KFeFCl2 (P4/mmm, No. 123), Cs_K defect, 1 out of 6 by HSE12 => computed energy gap between occupied and unoccupied states 4.992 eV, total spin moment ms of the cell 0.000 Bohr magnetons, max. atomic spin moment ms 3.690 Bohr magnetons
BaTlAs (P3m1), (11-20) surface, 11.5 Å film by DFT-LDA (remark: doubtful: it includes the strain energy of another functional's geometry) => surface energy σ 0.60 J/m2
OsSbTe(010) slab (P21/c, No. 14), d_slab = 9.8 Å by r2SCAN meta-GGA => ⟨dNN⟩ 2.582 angstrom, geometric slab thickness excluding atomic radii 8.553 angstrom, shortest interatomic distance 2.493 angstrom
Zr3PtN (Cmcm, No. 63), neutral V_N defect, 30-atom cell, chemical potentials of the pure elements by r2SCAN meta-GGA => E_form 4.34 eV
Na2HSI (P21/m, No. 11) by RS-DDH => computed largest spacing between adjacent energy levels near the Fermi level 5.633 eV, computed energy gap between occupied and unoccupied states 5.633 eV
Sn6Te4Se (C2, No. 5) by PET-OMAD-S (machine-learned potential) => arithmetic mean of the Voigt and Reuss shear moduli 13.31 GPa, isotropic Young's modulus in the Voigt–Reuss–Hill (VRH) scheme 35.45 GPa, highest zone-center phonon frequency of the computed cell 135.0 cm⁻¹, Poisson's ratio from the Hill-averaged bulk and shear moduli 0.332, polycrystalline longitudinal sound velocity 2.813 km s⁻¹, aggregate shear-wave velocity VS 1.412 km s⁻¹
PdNi4(100) slab (C2/m, No. 12), d_slab = 7.2 Å by DFT (PBEsol) => electron work function 4.94 eV
NbFe2 (Fd-3m, No. 227), Mo_Fe defect, 1 out of 16 by DFT (PBEsol) => lattice parameter a 6.737 angstrom, average of the 6 shortest interatomic distances from the doping site 2.415 angstrom, volume change per atom 2.197 %
La2AuIn8 (P4/mmm), Pd substituting for Au, 1 in 4 by r2SCAN meta-GGA => substitutional energy -0.84 eV
Ge11C (C2, No. 5) by r2SCAN meta-GGA => formation energy from the elements 0.37 eV atom⁻¹
CrAl3, (0001) surface slab, about 9 Å thick, with gallium in place of the outermost aluminum by HSE12s => DOS near EF (about ±0.2 eV) 0.257 states/eV per atom, spin polarisation near the Fermi level -38.13 %, max. atomic spin moment ms 3.768 Bohr magnetons
Ca2ScRh7P3 (I-4m2, No. 119), neutral V_Rh defect (site 2 of 4), 26-atom cell, chemical potentials of the pure elements by DFT (PBEsol) => E_form 1.16 eV